Relaxed structures from a DFT study of In at the coincidence interface of Mo(110) with N-terminated TiN(111)

They can include metastable forms and reference structures, such as a clean host or a free molecule. Learned potentials proposed many of the starting structures, and made any amorphous part.

A periodic cell (InMo82N52Ti39), relaxed in r2SCAN with the first 40 atoms held:
174
Lattice="7.2762 2.5725 0 -1.819 12.8626 0 -0.2757 -3.5504 21.373" pbc="T T T"
Ti 0.015 -1.74 17.378
Ti 2.944 -1.738 17.407
Ti 1.447 0.794 17.412
Ti 4.363 0.821 17.388
Ti 2.827 3.326 17.446
Ti 5.783 3.336 17.439
Ti 4.052 11.103 17.44
Ti -0.108 3.313 17.484
Ti 4.223 5.902 17.507
Ti -0.28 8.522 17.497
Ti 1.272 5.947 17.57
Ti 2.655 8.497 17.606
Ti 5.615 8.504 17.551
N -0.018 -0.075 18.58
N 2.939 -0.001 18.638
N 1.364 2.379 18.619
N 4.292 2.438 18.578
N 1.493 -2.5 18.743
N 5.896 0.07 18.739
N 2.763 4.922 18.721
N 5.657 4.893 18.734
N -0.099 4.889 18.769
N 4.308 7.502 18.804
N 2.532 10.395 18.79
N 5.403 10.395 18.83
N 1.118 7.726 18.938
Mo 1.327 3.854 20.045
Mo 0.167 -1.526 20.117
Mo 2.932 -1.48 20.129
Mo 4.039 3.883 20.07
Mo 5.771 6.43 20.092
Mo 2.882 6.502 20.074
Mo -0.609 1.146 20.228
Mo 2.06 1.147 20.243
Mo 4.737 1.131 20.185
Mo -0.511 8.806 20.2
Mo 3.935 11.397 20.162
Mo 0.17 6.25 20.304
Mo 4.79 8.903 20.287
Mo 2.164 9.014 20.381
Mo 1.477 3.439 1.002
Mo 4.191 3.44 1.036
Mo 6.914 3.442 1.041
Mo 6.008 6.031 0.967
Mo 0.54 6.054 1.002
Mo 3.262 6.051 0.963
Mo 2.38 8.618 1.016
Mo 5.09 8.633 1.007
Mo 2.35 0.887 1.076
Mo -0.367 8.586 1.093
Mo -1.278 11.183 1.121
Mo 1.457 11.165 1.125
Mo 4.19 11.155 1.104
Mo 3.278 13.769 1.147
Mo -0.343 4.746 3.239
Mo 2.371 4.748 3.247
Mo 0.531 2.171 3.281
Mo 3.243 2.18 3.284
Mo 5.99 2.179 3.292
Mo 5.084 4.748 3.259
Mo 1.491 7.31 3.271
Mo 4.214 7.315 3.25
Mo 0.558 9.868 3.303
Mo 3.3 9.873 3.292
Mo 6.023 9.881 3.296
Mo 5.106 12.449 3.324
Mo -0.381 12.463 3.303
Mo 2.356 12.456 3.307
Mo 2.374 0.872 5.532
Mo 1.459 3.47 5.476
Mo 4.189 3.469 5.476
Mo 6.912 3.469 5.492
Mo 0.569 6.022 5.486
Mo 3.296 6.032 5.494
Mo 6.019 6.032 5.489
Mo -0.341 8.578 5.511
Mo 2.389 8.579 5.498
Mo 5.126 8.586 5.481
Mo 1.423 11.123 5.464
Mo -1.281 11.157 5.504
Mo 4.18 11.153 5.528
Mo 3.287 13.756 5.461
Mo 1.299 -0.428 7.742
Mo 5.926 2.111 7.708
Mo 0.555 2.192 7.735
Mo 3.22 2.231 7.722
Mo -0.278 4.787 7.707
Mo 2.448 4.795 7.71
Mo 5.166 4.778 7.736
Mo 1.528 7.327 7.744
Mo 4.273 7.326 7.721
Mo -1.195 7.298 7.756
Mo 3.367 9.787 7.758
Mo 0.562 9.871 7.765
In 2.321 12.399 7.775
Mo 5.144 12.392 7.752
Mo 1.201 5.876 10.049
Mo -0.207 8.45 10.039
Mo 5.565 8.439 10.044
Mo 2.668 8.45 10.044
Mo -1.607 11.048 10.031
Mo 4.191 11.026 10.022
Mo 1.571 0.765 10.068
Mo -0.17 3.322 10.063
Mo 2.797 3.327 10.078
Mo 5.83 3.32 10.072
Mo 4.144 5.89 10.068
Mo 1.211 11.04 10.08
Mo 4.533 0.873 10.155
N 3.018 -0.059 11.313
N 0.052 -0.037 11.291
N 1.34 2.544 11.325
N 4.321 2.592 11.329
N 5.663 5.102 11.334
N 1.229 7.602 11.349
N -0.225 10.176 11.343
N 2.697 10.184 11.325
N 5.595 10.178 11.323
N 4.162 12.768 11.297
N -0.224 5.064 11.355
N 2.706 5.095 11.353
N 4.134 7.623 11.354
Ti 1.508 -0.913 12.528
Ti 2.876 1.679 12.541
Ti 5.822 1.653 12.49
Ti 2.637 11.921 12.534
Ti -0.076 1.687 12.564
Ti 1.305 4.237 12.594
Ti 4.252 4.242 12.585
Ti -0.212 6.776 12.615
Ti 2.718 6.788 12.624
Ti 5.643 6.793 12.612
Ti -1.72 9.348 12.577
Ti 1.225 9.344 12.586
Ti 4.141 9.342 12.609
N 0.056 -1.786 13.732
N 1.444 0.788 13.725
N 4.391 0.789 13.719
N 5.769 3.361 13.741
N -0.131 3.369 13.792
N 2.816 3.364 13.766
N 1.263 5.937 13.817
N 4.202 5.934 13.807
N -0.241 8.488 13.799
N 2.68 8.489 13.817
N 5.61 8.5 13.821
N 1.172 11.065 13.754
N 4.103 11.06 13.777
Ti 0 -0.075 14.984
Ti 2.944 -0.082 14.985
Ti 5.874 -0.087 15
Ti 1.37 2.485 14.99
Ti 4.33 2.501 14.985
Ti 2.756 5.056 15.038
Ti 5.703 5.066 15.017
Ti -0.283 10.196 15.032
Ti 2.651 10.198 15.047
Ti -0.18 5.053 15.069
Ti 1.233 7.629 15.104
Ti 4.16 7.633 15.092
Ti 5.583 10.204 15.075
N 1.48 -0.925 16.183
N 4.416 -0.924 16.215
N -0.071 1.632 16.21
N 2.877 1.642 16.183
N 5.817 1.646 16.176
N 4.264 4.206 16.241
N 1.314 4.208 16.285
N -0.213 6.772 16.34
N 2.72 6.775 16.344
N 5.658 6.774 16.311
N 1.204 9.349 16.304
N 4.122 9.344 16.339
N -1.743 9.358 16.251

A periodic cell (InMo82N52Ti39), relaxed in r2SCAN with the first 40 atoms held:
174
Lattice="7.2762 2.5725 0 -1.819 12.8626 0 -0.2757 -3.5504 21.373" pbc="T T T"
Ti 0.015 -1.74 17.378
Ti 2.944 -1.738 17.407
Ti 1.447 0.794 17.412
Ti 4.363 0.821 17.388
Ti 2.827 3.326 17.446
Ti 5.783 3.336 17.439
Ti 4.052 11.103 17.44
Ti -0.108 3.313 17.484
Ti 4.223 5.902 17.507
Ti -0.28 8.522 17.497
Ti 1.272 5.947 17.57
Ti 2.655 8.497 17.606
Ti 5.615 8.504 17.551
N -0.018 -0.075 18.58
N 2.939 -0.001 18.638
N 1.364 2.379 18.619
N 4.292 2.438 18.578
N 1.493 -2.5 18.743
N 5.896 0.07 18.739
N 2.763 4.922 18.721
N 5.657 4.893 18.734
N -0.099 4.889 18.769
N 4.308 7.502 18.804
N 2.532 10.395 18.79
N 5.403 10.395 18.83
N 1.118 7.726 18.938
Mo 1.327 3.854 20.045
Mo 0.167 -1.526 20.117
Mo 2.932 -1.48 20.129
Mo 4.039 3.883 20.07
Mo 5.771 6.43 20.092
Mo 2.882 6.502 20.074
Mo -0.609 1.146 20.228
Mo 2.06 1.147 20.243
Mo 4.737 1.131 20.185
Mo -0.511 8.806 20.2
Mo 3.935 11.397 20.162
Mo 0.17 6.25 20.304
Mo 4.79 8.903 20.287
Mo 2.164 9.014 20.381
Mo 1.471 3.442 1.002
Mo 4.184 3.445 1.028
Mo 6.909 3.442 1.042
Mo 6.004 6.035 0.961
Mo 0.535 6.058 0.998
Mo 3.258 6.057 0.964
Mo 2.374 8.62 1.011
Mo 5.084 8.639 1.008
Mo 2.342 0.89 1.072
Mo -0.373 8.594 1.094
Mo -1.283 11.188 1.112
Mo 1.452 11.167 1.12
Mo 4.183 11.16 1.1
Mo 3.272 13.773 1.143
Mo -0.355 4.749 3.244
Mo 2.362 4.751 3.24
Mo 4.201 7.314 3.242
Mo 0.516 2.184 3.267
Mo 3.239 2.184 3.284
Mo 5.977 2.187 3.291
Mo 5.075 4.752 3.257
Mo 1.479 7.312 3.266
Mo 0.547 9.883 3.31
Mo 3.282 9.882 3.296
Mo 6.017 9.88 3.28
Mo -0.385 12.464 3.3
Mo 2.347 12.47 3.305
Mo 5.083 12.46 3.321
Mo 2.348 0.888 5.498
Mo 1.454 3.471 5.478
Mo 4.179 3.473 5.473
Mo 6.902 3.465 5.488
Mo 0.564 6.022 5.474
Mo 3.287 6.035 5.488
Mo 6.009 6.037 5.49
Mo -0.373 8.596 5.484
Mo 2.375 8.588 5.486
Mo 5.1 8.599 5.482
Mo -1.305 11.171 5.497
Mo 1.434 11.163 5.506
Mo 4.163 11.175 5.497
Mo 3.252 13.738 5.498
Mo -1.297 7.268 7.639
Mo 1.373 -0.427 7.725
Mo 0.568 2.197 7.727
Mo 3.251 2.173 7.7
Mo 5.939 2.151 7.701
Mo -0.298 4.776 7.709
Mo 2.436 4.794 7.71
Mo 5.146 4.781 7.728
Mo 1.52 7.317 7.707
Mo 4.235 7.336 7.719
Mo 0.543 9.911 7.666
Mo 2.3 12.432 7.731
Mo 5.017 12.432 7.75
Mo 3.271 9.864 7.752
In -0.213 8.452 9.791
Mo 4.558 0.755 10.039
Mo 4.147 11.037 10.036
Mo 1.346 11.104 10.016
Mo 1.574 0.76 10.068
Mo -0.165 3.306 10.063
Mo 2.825 3.306 10.062
Mo 5.856 3.304 10.061
Mo 1.249 5.832 10.071
Mo 4.181 5.884 10.067
Mo 2.702 8.445 10.06
Mo 5.545 8.401 10.051
Mo -1.621 11.084 10.056
N 0.065 -0.029 11.302
N 3.038 -0.048 11.301
N 1.359 2.538 11.319
N 4.357 2.536 11.291
N -0.216 5.048 11.349
N 2.744 5.063 11.35
N 5.679 5.087 11.343
N 2.688 10.172 11.34
N 4.15 12.777 11.306
N 1.255 7.588 11.427
N 4.149 7.597 11.371
N -0.198 10.24 11.387
N 5.576 10.162 11.415
Ti 1.517 -0.915 12.51
Ti 2.898 1.678 12.54
Ti 5.85 1.661 12.528
Ti 2.637 11.923 12.546
Ti -0.059 1.683 12.569
Ti 1.312 4.228 12.597
Ti 4.261 4.244 12.58
Ti -0.209 6.787 12.594
Ti 2.72 6.782 12.607
Ti 5.657 6.787 12.623
Ti -1.714 9.336 12.574
Ti 1.194 9.341 12.593
Ti 4.136 9.338 12.599
N 0.066 -1.789 13.736
N 1.457 0.799 13.738
N 4.399 0.784 13.724
N 5.778 3.356 13.739
N -0.119 3.365 13.795
N 2.826 3.362 13.762
N 1.275 5.929 13.818
N 4.22 5.926 13.821
N -0.241 8.481 13.815
N 2.677 8.473 13.829
N 5.608 8.495 13.822
N 4.103 11.048 13.784
N 1.177 11.069 13.763
Ti 0.006 -0.075 14.979
Ti 2.948 -0.084 14.986
Ti 5.877 -0.092 15.002
Ti 1.381 2.489 14.992
Ti 4.335 2.495 14.984
Ti 2.77 5.045 15.038
Ti 5.718 5.046 15.015
Ti -0.285 10.206 15.031
Ti -0.173 5.05 15.071
Ti 1.24 7.622 15.111
Ti 4.164 7.622 15.099
Ti 2.652 10.191 15.055
Ti 5.587 10.198 15.081
N 1.483 -0.923 16.187
N 4.417 -0.925 16.216
N -0.061 1.631 16.215
N 2.881 1.642 16.185
N 5.822 1.646 16.177
N 4.272 4.202 16.243
N 1.319 4.209 16.289
N -0.213 6.768 16.344
N 2.721 6.768 16.346
N 5.662 6.769 16.31
N 1.201 9.348 16.304
N 4.122 9.339 16.338
N -1.742 9.357 16.251

A slab (InMo83N52Ti39), relaxed in r2SCAN with the first 40 atoms held:
175
Lattice="7.2762 2.5725 0 -1.819 12.8626 0 0 0 32.88" pbc="T T F"
Ti 1.447 0.794 12.41
Ti 2.827 3.326 12.444
Ti 5.783 3.336 12.438
Ti 1.125 11.125 12.406
Ti 4.052 11.103 12.439
Ti 2.544 13.684 12.387
Ti 5.472 13.695 12.376
Ti -0.108 3.313 12.483
Ti 4.223 5.902 12.506
Ti -0.28 8.522 12.495
Ti 5.615 8.504 12.55
Ti 1.272 5.947 12.568
Ti 2.655 8.497 12.605
N 1.364 2.379 13.618
N 4.292 2.438 13.577
N 1.12 12.862 13.637
N 5.439 15.36 13.578
N 2.763 4.922 13.72
N 5.657 4.893 13.733
N -0.326 10.363 13.742
N 4.077 12.933 13.737
N -0.099 4.889 13.768
N 4.308 7.502 13.803
N 2.532 10.395 13.789
N 5.403 10.395 13.829
N 1.118 7.726 13.937
Mo 1.327 3.854 15.044
Mo 4.039 3.883 15.068
Mo 5.771 6.43 15.09
Mo 2.882 6.502 15.072
Mo 1.113 11.383 15.127
Mo 5.624 13.909 15.115
Mo 2.06 1.147 15.241
Mo 6.667 3.719 15.226
Mo -0.511 8.806 15.199
Mo 3.935 11.397 15.161
Mo 2.918 13.994 15.183
Mo 0.17 6.25 15.302
Mo 4.79 8.903 15.285
Mo 2.164 9.014 15.379
In 2.684 8.467 4.617
N 1.365 2.517 6.519
N 4.305 2.508 6.507
N 5.695 5.104 6.535
N 2.645 10.147 6.53
N -0.284 10.181 6.549
N 1.1 12.766 6.501
N 4.034 12.757 6.513
N 5.429 15.357 6.502
N -0.18 5.091 6.57
N 2.759 5.107 6.572
N 1.264 7.65 6.56
N 4.131 7.666 6.557
N 5.572 10.188 6.586
Ti -0.105 1.628 7.29
Ti 2.837 1.62 7.281
Ti 1.297 4.203 7.343
Ti 4.237 4.203 7.317
Ti -0.383 11.913 7.295
Ti 2.56 11.904 7.298
Ti 5.501 11.916 7.342
Ti 3.953 14.481 7.281
Ti -0.225 6.78 7.391
Ti 5.637 6.788 7.357
Ti 1.153 9.352 7.428
Ti 2.706 6.764 7.454
Ti 4.126 9.355 7.451
N 1.432 0.793 8.796
N 2.818 3.377 8.839
N 5.763 3.375 8.81
N 1.166 11.05 8.838
N 2.555 13.64 8.792
N 5.498 13.631 8.812
N -0.121 3.376 8.86
N 1.285 5.94 8.906
N 4.216 5.946 8.89
N -0.238 8.483 8.891
N 2.694 8.492 8.927
N 5.623 8.5 8.904
N 4.093 11.051 8.865
Ti 1.371 2.466 9.951
Ti 4.32 2.477 9.954
Ti 2.761 5.052 10.022
Ti 5.703 5.053 9.976
Ti -0.306 10.205 10.002
Ti 2.645 10.198 10.045
Ti 1.106 12.768 9.958
Ti 4.033 12.774 9.97
Ti 5.438 15.343 9.954
Ti -0.166 5.069 10.066
Ti 1.249 7.635 10.117
Ti 4.179 7.644 10.109
Ti 5.597 10.207 10.069
N -0.067 1.633 11.194
N 2.873 1.64 11.171
N 4.273 4.203 11.226
N -0.345 11.936 11.177
N 2.589 11.939 11.21
N 5.525 11.937 11.246
N 3.993 14.505 11.168
N 1.327 4.202 11.272
N -0.212 6.777 11.338
N 2.73 6.772 11.342
N 5.672 6.768 11.301
N 1.194 9.36 11.302
N 4.121 9.354 11.336
Mo 2.981 2.506 17.338
Mo 5.728 2.489 17.34
Mo 0.258 2.511 17.375
Mo 2.099 5.074 17.388
Mo 4.807 5.091 17.383
Mo -0.624 12.755 17.373
Mo 2.094 12.763 17.406
Mo 4.815 12.762 17.417
Mo -0.646 5.048 17.468
Mo 1.176 7.623 17.494
Mo 3.908 7.619 17.484
Mo 0.254 10.207 17.453
Mo 2.999 10.229 17.519
Mo 5.719 10.215 17.492
Mo 2.083 1.206 19.626
Mo 1.2 3.771 19.637
Mo 3.922 3.775 19.625
Mo 6.641 3.777 19.618
Mo 2.976 14.07 19.645
Mo 0.274 6.337 19.681
Mo 3.008 6.341 19.663
Mo 5.739 6.336 19.655
Mo -0.66 8.916 19.677
Mo 2.078 8.921 19.694
Mo 4.816 8.911 19.696
Mo -1.58 11.502 19.651
Mo 1.144 11.499 19.662
Mo 3.882 11.502 19.678
Mo 0.26 2.484 21.861
Mo 2.982 2.489 21.876
Mo 5.708 2.482 21.882
Mo 2.092 5.046 21.887
Mo -0.638 5.055 21.89
Mo 4.813 5.056 21.865
Mo 1.18 7.629 21.895
Mo 3.908 7.628 21.897
Mo 0.266 10.218 21.882
Mo 2.994 10.209 21.887
Mo 5.722 10.217 21.901
Mo -0.654 12.788 21.864
Mo 2.084 12.804 21.881
Mo 4.814 12.791 21.885
Mo 2.104 1.187 24.102
Mo 1.191 3.778 24.11
Mo 3.937 3.763 24.126
Mo 6.639 3.79 24.05
Mo 0.268 6.346 24.138
Mo 3.002 6.346 24.139
Mo 5.744 6.346 24.149
Mo -0.663 8.917 24.115
Mo 4.807 8.916 24.143
Mo -1.579 11.524 24.12
Mo 1.158 11.485 24.061
Mo 3.864 11.511 24.132
Mo 2.991 14.069 24.146
Mo 2.064 8.92 24.155
Mo 0.356 2.433 26.229
Mo 3.065 2.571 26.187
Mo 2.112 5.063 26.234
Mo 4.876 5.051 26.21
Mo 2.928 10.216 26.214
Mo 5.693 10.2 26.235
Mo 0.167 10.253 26.236
Mo 4.74 12.682 26.199
Mo -0.634 5.048 26.259
Mo 1.169 7.641 26.257
Mo 3.907 7.631 26.257
Mo 0.592 12.754 26.4
Mo 5.356 15.376 26.405

A slab (InMo82N52Ti39), relaxed in r2SCAN with the first 40 atoms held:
174
Lattice="7.2762 2.5725 0 -1.819 12.8626 0 0 0 32.88" pbc="T T F"
Ti 1.447 0.794 12.41
Ti 2.827 3.326 12.444
Ti 5.783 3.336 12.438
Ti 1.125 11.125 12.406
Ti 4.052 11.103 12.439
Ti 2.544 13.684 12.387
Ti 5.472 13.695 12.376
Ti -0.108 3.313 12.483
Ti 4.223 5.902 12.506
Ti -0.28 8.522 12.495
Ti 5.615 8.504 12.55
Ti 1.272 5.947 12.568
Ti 2.655 8.497 12.605
N 1.364 2.379 13.618
N 4.292 2.438 13.577
N 1.12 12.862 13.637
N 5.439 15.36 13.578
N 2.763 4.922 13.72
N 5.657 4.893 13.733
N -0.326 10.363 13.742
N 4.077 12.933 13.737
N -0.099 4.889 13.768
N 4.308 7.502 13.803
N 2.532 10.395 13.789
N 5.403 10.395 13.829
N 1.118 7.726 13.937
Mo 1.327 3.854 15.044
Mo 4.039 3.883 15.068
Mo 5.771 6.43 15.09
Mo 2.882 6.502 15.072
Mo 1.113 11.383 15.127
Mo 5.624 13.909 15.115
Mo 2.06 1.147 15.241
Mo 6.667 3.719 15.226
Mo -0.511 8.806 15.199
Mo 3.935 11.397 15.161
Mo 2.918 13.994 15.183
Mo 0.17 6.25 15.302
Mo 4.79 8.903 15.285
Mo 2.164 9.014 15.379
N 1.363 2.516 6.519
N 4.303 2.508 6.506
N 5.698 5.094 6.538
N -0.303 10.194 6.533
N 1.09 12.778 6.502
N 4.032 12.771 6.514
N 5.425 15.36 6.5
N -0.177 5.085 6.577
N 2.76 5.092 6.557
N 1.23 7.635 6.587
N 4.165 7.645 6.587
N 2.635 10.193 6.555
N 5.572 10.198 6.574
Ti -0.105 1.63 7.282
Ti 2.834 1.625 7.273
Ti 1.299 4.21 7.33
Ti 4.235 4.208 7.303
Ti -0.384 11.911 7.28
Ti 2.557 11.912 7.297
Ti 5.498 11.915 7.321
Ti 3.952 14.485 7.273
Ti -0.235 6.781 7.384
Ti 2.702 6.784 7.378
Ti 5.639 6.786 7.359
Ti 1.163 9.346 7.35
Ti 4.103 9.35 7.372
N 1.432 0.797 8.808
N 2.819 3.378 8.849
N 5.766 3.376 8.823
N 1.159 11.055 8.845
N 2.554 13.647 8.806
N 5.497 13.635 8.82
N -0.117 3.372 8.876
N 1.288 5.933 8.916
N 4.218 5.938 8.902
N -0.245 8.486 8.899
N 2.691 8.491 8.92
N 5.625 8.498 8.921
N 4.092 11.052 8.874
Ti 1.373 2.464 9.946
Ti 5.44 15.34 9.95
Ti 4.322 2.474 9.951
Ti 5.706 5.049 9.969
Ti 2.761 5.055 10.001
Ti -0.303 10.201 9.984
Ti 2.642 10.196 10.017
Ti 5.591 10.205 10.05
Ti 1.105 12.768 9.954
Ti 4.034 12.773 9.965
Ti -0.167 5.067 10.06
Ti 1.248 7.635 10.095
Ti 4.177 7.643 10.088
N -0.066 1.634 11.197
N 2.874 1.641 11.173
N 4.272 4.203 11.227
N -0.345 11.935 11.176
N 2.589 11.936 11.207
N 5.526 11.935 11.243
N 3.994 14.505 11.169
N 1.329 4.204 11.273
N -0.211 6.778 11.333
N 2.729 6.773 11.337
N 5.67 6.769 11.3
N 1.194 9.359 11.295
N 4.12 9.353 11.33
Mo 2.979 2.504 17.341
Mo 5.727 2.487 17.34
Mo 0.26 2.51 17.372
Mo 2.097 5.07 17.386
Mo 4.806 5.087 17.385
Mo -0.626 12.755 17.377
Mo 2.091 12.758 17.406
Mo 4.812 12.759 17.422
Mo -0.65 5.048 17.471
Mo 1.176 7.624 17.498
Mo 3.91 7.613 17.477
Mo 0.249 10.207 17.452
Mo 2.995 10.227 17.516
Mo 5.714 10.213 17.489
Mo 2.079 1.206 19.621
Mo 1.196 3.765 19.635
Mo 3.919 3.766 19.617
Mo 6.636 3.768 19.624
Mo -1.586 11.496 19.65
Mo 2.972 14.066 19.64
Mo 0.268 6.333 19.676
Mo 3.005 6.333 19.665
Mo 5.74 6.328 19.652
Mo -0.66 8.919 19.682
Mo 2.073 8.91 19.683
Mo 4.808 8.917 19.7
Mo 1.142 11.494 19.664
Mo 3.878 11.501 19.684
Mo 0.254 2.466 21.875
Mo 2.988 2.48 21.883
Mo 5.704 2.483 21.881
Mo -0.638 5.049 21.881
Mo 2.09 5.038 21.866
Mo 4.813 5.045 21.869
Mo 1.173 7.636 21.891
Mo 3.907 7.623 21.882
Mo 0.256 10.21 21.883
Mo 2.984 10.215 21.904
Mo 5.717 10.207 21.891
Mo -0.659 12.777 21.874
Mo 2.071 12.795 21.892
Mo 4.798 12.784 21.877
Mo 2.065 1.2 24.096
Mo 3.92 3.748 24.129
Mo 1.169 3.763 24.108
Mo 6.617 3.765 24.113
Mo 0.276 6.338 24.11
Mo 2.989 6.336 24.1
Mo 5.718 6.336 24.129
Mo -0.673 8.929 24.142
Mo 2.098 8.912 24.128
Mo 4.817 8.912 24.132
Mo -1.583 11.512 24.091
Mo 1.146 11.491 24.123
Mo 3.879 11.485 24.118
Mo 3.002 14.055 24.16
Mo 0.321 2.481 26.192
Mo 2.921 2.459 26.211
Mo -0.62 5.07 26.246
Mo 2.099 5.06 26.233
Mo 4.793 5.134 26.21
Mo 1.216 7.63 26.24
Mo 3.915 7.618 26.243
Mo 5.765 10.126 26.229
Mo 0.297 10.158 26.213
Mo -0.703 12.729 26.227
Mo 1.862 12.756 26.2
Mo 3.011 10.239 26.264
In 4.714 12.882 26.669

A slab (InMo83N52Ti39), relaxed in r2SCAN with the first 40 atoms held:
175
Lattice="7.2762 2.5725 0 -1.819 12.8626 0 0 0 32.88" pbc="T T F"
Ti 1.447 0.794 12.41
Ti 2.827 3.326 12.444
Ti 5.783 3.336 12.438
Ti 1.125 11.125 12.406
Ti 4.052 11.103 12.439
Ti 2.544 13.684 12.387
Ti 5.472 13.695 12.376
Ti -0.108 3.313 12.483
Ti 4.223 5.902 12.506
Ti -0.28 8.522 12.495
Ti 5.615 8.504 12.55
Ti 1.272 5.947 12.568
Ti 2.655 8.497 12.605
N 1.364 2.379 13.618
N 4.292 2.438 13.577
N 1.12 12.862 13.637
N 5.439 15.36 13.578
N 2.763 4.922 13.72
N 5.657 4.893 13.733
N -0.326 10.363 13.742
N 4.077 12.933 13.737
N -0.099 4.889 13.768
N 4.308 7.502 13.803
N 2.532 10.395 13.789
N 5.403 10.395 13.829
N 1.118 7.726 13.937
Mo 1.327 3.854 15.044
Mo 4.039 3.883 15.068
Mo 5.771 6.43 15.09
Mo 2.882 6.502 15.072
Mo 1.113 11.383 15.127
Mo 5.624 13.909 15.115
Mo 2.06 1.147 15.241
Mo 6.667 3.719 15.226
Mo -0.511 8.806 15.199
Mo 3.935 11.397 15.161
Mo 2.918 13.994 15.183
Mo 0.17 6.25 15.302
Mo 4.79 8.903 15.285
Mo 2.164 9.014 15.379
In 1.147 10.966 4.564
N 1.374 2.504 6.515
N 4.307 2.493 6.503
N 5.703 5.089 6.538
N -0.265 10.208 6.509
N 2.603 10.214 6.526
N 1.104 12.727 6.478
N 4.037 12.76 6.527
N 5.446 15.346 6.516
N -0.173 5.084 6.576
N 2.764 5.09 6.556
N 1.23 7.65 6.6
N 4.162 7.655 6.582
N 5.569 10.206 6.567
Ti -0.102 1.63 7.297
Ti 2.839 1.613 7.27
Ti 1.304 4.204 7.336
Ti 4.237 4.202 7.31
Ti 5.511 11.914 7.333
Ti 3.957 14.485 7.295
Ti -0.236 6.773 7.396
Ti 2.706 6.779 7.39
Ti 5.64 6.784 7.364
Ti 1.17 9.323 7.433
Ti 4.103 9.351 7.368
Ti -0.391 11.92 7.36
Ti 2.582 11.918 7.38
N 1.441 0.787 8.796
N 2.822 3.371 8.834
N 5.768 3.369 8.812
N 2.555 13.642 8.797
N 5.505 13.631 8.816
N -0.117 3.367 8.863
N 1.286 5.933 8.905
N 4.216 5.938 8.889
N -0.249 8.492 8.888
N 2.688 8.501 8.905
N 5.621 8.503 8.903
N 1.161 11.056 8.856
N 4.09 11.057 8.858
Ti 1.373 2.464 9.953
Ti 4.321 2.478 9.957
Ti 2.759 5.054 10.006
Ti 5.704 5.051 9.976
Ti -0.302 10.203 10.011
Ti 2.646 10.197 10.04
Ti 1.109 12.774 9.979
Ti 4.042 12.779 9.983
Ti 5.439 15.347 9.966
Ti -0.168 5.065 10.062
Ti 1.247 7.63 10.107
Ti 4.174 7.644 10.091
Ti 5.59 10.205 10.057
N -0.066 1.635 11.197
N 2.874 1.643 11.176
N 4.272 4.204 11.225
N -0.345 11.936 11.184
N 2.592 11.937 11.214
N 5.526 11.933 11.248
N 3.992 14.507 11.173
N 1.327 4.203 11.269
N -0.213 6.777 11.332
N 2.729 6.771 11.335
N 5.669 6.769 11.297
N 1.196 9.357 11.3
N 4.121 9.352 11.331
Mo 2.981 2.506 17.338
Mo 5.728 2.489 17.34
Mo 0.258 2.511 17.375
Mo 2.099 5.074 17.388
Mo 4.807 5.091 17.383
Mo -0.624 12.755 17.373
Mo 2.094 12.763 17.407
Mo 4.815 12.762 17.417
Mo -0.645 5.048 17.469
Mo 1.176 7.623 17.494
Mo 3.909 7.619 17.484
Mo 0.254 10.207 17.453
Mo 2.999 10.229 17.519
Mo 5.719 10.215 17.492
Mo 2.083 1.206 19.626
Mo 1.2 3.771 19.638
Mo 3.922 3.774 19.625
Mo 6.641 3.776 19.618
Mo 2.977 14.069 19.646
Mo 0.274 6.337 19.682
Mo 3.008 6.34 19.664
Mo 5.74 6.336 19.656
Mo -0.66 8.916 19.677
Mo 2.078 8.92 19.695
Mo 4.816 8.911 19.697
Mo -1.58 11.501 19.652
Mo 1.145 11.499 19.662
Mo 3.882 11.502 19.678
Mo 0.26 2.483 21.862
Mo 2.983 2.488 21.877
Mo 5.709 2.482 21.882
Mo 2.092 5.046 21.887
Mo -0.637 5.055 21.89
Mo 4.813 5.055 21.866
Mo 1.181 7.628 21.895
Mo 3.909 7.628 21.897
Mo 0.266 10.218 21.883
Mo 2.994 10.208 21.888
Mo 5.723 10.216 21.902
Mo -0.653 12.787 21.865
Mo 2.085 12.804 21.882
Mo 4.815 12.791 21.886
Mo 2.105 1.186 24.104
Mo 1.192 3.777 24.11
Mo 3.937 3.762 24.127
Mo 6.64 3.79 24.051
Mo 0.269 6.345 24.139
Mo 3.004 6.345 24.14
Mo 5.745 6.345 24.149
Mo -0.661 8.916 24.116
Mo 4.808 8.915 24.144
Mo -1.578 11.524 24.121
Mo 1.159 11.485 24.062
Mo 3.865 11.51 24.133
Mo 2.992 14.068 24.147
Mo 2.066 8.92 24.156
Mo 0.358 2.433 26.23
Mo 3.067 2.571 26.188
Mo 2.114 5.062 26.235
Mo 4.878 5.05 26.211
Mo 2.929 10.215 26.215
Mo 5.695 10.199 26.236
Mo 0.169 10.253 26.236
Mo 4.742 12.682 26.201
Mo -0.632 5.048 26.26
Mo 1.171 7.641 26.258
Mo 3.909 7.63 26.258
Mo 0.595 12.754 26.401
Mo 5.36 15.375 26.407
